DFT results

Task: estimate the r2SCAN+rVV10 result for a (101) slab of crocoite (lead(II) chromate) (no spin).
Answer: surface energy per unit area 0.35 J/m²

Task: estimate the r2SCAN+rVV10 result for LaInSe3 (Pnma).
Answer: average volume per atom 26.4 Å³ per atom